| Crystal | Symmetry | System | Functional | Remark | Isotropic hyperfine parameter a(⁶⁹Ga) [MHz] | Axial hyperfine coupling constant b of ⁶⁹Ga (with A∥ = a + 2b) [MHz] |
|---|---|---|---|---|---|---|
| IGZO (InGaZnO4) | P2/m | pair made of silicon at the gallium position and a fluorine interstitial (Si_Ga–F_i), Ga and Zn ordered in rows, charge +1, spin 1/2, about C1 symmetry, nucleus: Ga with 5 O at 1.87 to 2.13 Å, 3.58 Å from the atom with the most spin | DD-PBE0 on HSE06 geometries | a lower, rearranged state exists; the isotropic part lacks core polarization | -28.8 | 3.25 |